Simulation summary

Crystal	Symmetry	Theory	Bulk modulus [GPa]
O₄₀SnSr₁₅W₈	P1	DFT (r2SCAN)	85